DFT results

According to HISS, a Ga vacancy near the interface of amorphous SiO2 on amorphous InGaZnO4 (2.6 Å from interface 1 on the amorphous InGaZnO4 side) (remark: one site in one model; a metastable level in HSE06; includes a wider rearrangement of the stack; the same calculation in HSE06 missed its lab check) has a Fermi level above the amorphous InGaZnO4 VBM at which charge states +1 and 0 have equal formation energy of 1.88 eV, a Fermi level above the amorphous InGaZnO4 VBM at which charge states 0 and -1 have equal formation energy of 1.05 eV, a Fermi level above the amorphous InGaZnO4 VBM at which charge states -1 and -2 have equal formation energy of 2.46 eV and a Fermi level above the amorphous InGaZnO4 VBM at which charge states -2 and -3 have equal formation energy of 1.85 eV.
According to r2SCAN, C on O's site with added H near the interface of amorphous Al2O3 on amorphous InGaZnO4 (3.5 Å into the amorphous InGaZnO4 from interface 2) (remark: one site in one model; one charge is only metastable; the glass itself may hold the carrier; includes a wider rearrangement of the stack; an unsure charge correction; the same calculation in HSE06 missed its lab check) has a Fermi level above the amorphous InGaZnO4 VBM at which charge states +3 and +2 have equal formation energy of 1.91 eV.
According to r2SCAN, substitutional C on an O site near the amorphous HfO2/amorphous InGaZnO4 interface (3.1 Å from interface 1 on the amorphous InGaZnO4 side) (remark: one site in one model; one charge is only metastable; the glass itself may hold the carrier; includes a wider rearrangement of the stack; its depth differs with its charge; the same calculation in HSE06 missed its lab check) has a Fermi level above the amorphous InGaZnO4 VBM at which charge states +4 and +3 have equal formation energy of 2.04 eV and a Fermi level above the amorphous InGaZnO4 VBM at which charge states +3 and +2 have equal formation energy of 1.80 eV.